First-principles data

| crystal | symmetry | system | functional | remark | formation enthalpy [eV] |
|---|---|---|---|---|---|
| gold indium bismuth antimonide (Au4InBiSb2) | #139 | neutral antimony-site vacancy, 32 atoms per supercell, pure elements as reference | mBEEF | doubtful: it includes the strain energy of another functional's geometry | 1.6 |